Calculated properties

Task: estimate the rev-vdW-DF2 result for an ordered monolayer of the carboxylic acid C3H6O2 (R-COOH → RCOO* + H*, R = ethyl, H* on a surface anion) on adsorbate-free monoclinic HfO2(-111) surface (2.29 molecules per nm², 1 per cell) (remark: not checked against measurements).
Answer: ΔE_rxn per molecule (vs uncoated surface + gas, negative if favourable) -2.66 eV and reaction energy per unit area relative to the uncoated surface and gas-phase molecules (negative = favorable) -6.1 eV/nm²

Q: What does optB88-vdW on rev-vdW-DF2 geometries give for an ordered monolayer of the alcohol C18H38O (R-OH → RO* + H*, R = octadecyl, H* on a surface anion) on clean alpha-Al2O3 (0001) (3.41 molecules per nm², 2 per cell) (remark: not checked against measurements)?
A: The ΔE_rxn per molecule (vs uncoated surface + gas, negative if favourable) is -3.88 eV.

Task: estimate the BEEF-vdW on rev-vdW-DF2 geometries result for an ordered monolayer of the thiol C8H18S (R-SH → RS* + ½ H2, R = octyl) on pristine Cu(100) (3.94 molecules per nm², 1 per cell) (remark: not checked against measurements; without the metal adatoms that real thiolates bind).
Answer: ΔE_rxn per molecule (vs uncoated surface + gas, negative if favourable) -1.53 eV

Q: What does optB88-vdW on rev-vdW-DF2 geometries give for an ordered monolayer of the aminosilane C15H35NOSi (O-H* + R-SiMe2(NMe2) → O-SiMe2R* + HNMe2, R = 11-hydroxyundecyl) on α-quartz SiO2(0001) with 9.7 geminal silanols per nm² (1.95 molecules per nm², 2 per cell) (remark: not checked against measurements)?
A: The ΔE_rxn per molecule (vs uncoated surface + gas, negative if favourable) is -1.75 eV.

Q: What does rev-vdW-DF2 give for an ordered monolayer of the phosphonic acid C11H25O3P (R-PO(OH)2 → RPO3H* + ½ H2, R = undecyl) on bare TiN(100) (3.74 molecules per nm², 1 per cell) (remark: not checked against measurements)?
A: The ΔE_rxn per molecule (vs uncoated surface + gas, negative if favourable) is -3.88 eV, the reaction energy per unit area relative to the uncoated surface and gas-phase molecules (negative = favorable) is -14.5 eV/nm² and the work function of the bare surface is 3.20 eV.

Task: estimate the BEEF-vdW on rev-vdW-DF2 geometries result for an ordered monolayer of the amine C8H19N (R-NH2 → RNH2*, R = octyl) on pristine Mo(110) (4.09 molecules per nm², 2 per cell) (remark: not checked against measurements).
Answer: ΔE_rxn per molecule (vs uncoated surface + gas, negative if favourable) -1.12 eV and work function of the bare surface 4.79 eV

Q: What does r2SCAN+rVV10 on rev-vdW-DF2 geometries give for an ordered monolayer of the alkyne C10H18 (Si-H* + R-C≡CH → Si-CH=CHR*, R = octyl) on (111)-oriented silicon passivated with one hydrogen atom on each topmost atom (3.13 molecules per nm², 2 per cell) (remark: not checked against measurements)?
A: The ΔE_rxn per molecule (vs uncoated surface + gas, negative if favourable) is -2.57 eV.

Q: What does optB88-vdW on rev-vdW-DF2 geometries give for an ordered monolayer of the phosphonic acid C8H19O3P (R-PO(OH)2 → RPO3* + H2, R = octyl) on pristine W(110) (4.72 molecules per nm², 1 per cell) (remark: not checked against measurements)?
A: The ΔE_rxn per molecule (vs uncoated surface + gas, negative if favourable) is -4.39 eV.

Q: What does BEEF-vdW on rev-vdW-DF2 geometries give for an ordered monolayer of the alcohol C18H38O (R-OH → RO* + H*, R = octadecyl, H* on a surface anion) on TiO2(101) (anatase, clean surface) (2.58 molecules per nm², 1 per cell) (remark: not checked against measurements; protons moved, so the layer isn't quite the equation's product)?
A: The ΔE_rxn per molecule (vs uncoated surface + gas, negative if favourable) is -1.85 eV.

Task: estimate the BEEF-vdW on rev-vdW-DF2 geometries result for an ordered monolayer of the thiol C11H25NS (R-SH → RS* + H*, R = 11-aminoundecyl, H* on a surface anion) on clean Cu2O(111) (3.23 molecules per nm², 1 per cell) (remark: not checked against measurements; a non-stoichiometric surface may be more stable; includes a rearrangement of the surface).
Answer: ΔE_rxn per molecule (vs uncoated surface + gas, negative if favourable) -2.28 eV